DFT results

formula, case, method, remark, free-surface segregation energy from an interstitial site in bulk Al3Sc (negative if bound) (solute on the Al3Sc fracture surface) [eV]
Al3Sc(111) / SiO2(0001) α-quartz (O-terminated) coincidence interface containing interstitial H, "1 solute per 0.87 nm², 3:4 surface unit cell match, twist angle 30°, SiO2 strain 1.7% and 1.7%", DFT-r2SCAN, "not checked against measurements; an idealized interface, with no sites tried inside the SiO2; the partner has distorted; a lower structure may exist; on the faces it's nearly two separate defects; the conductor would break within itself first; the fracture surfaces are metastable; the bare oxygen-rich face may have a lower form", -1.52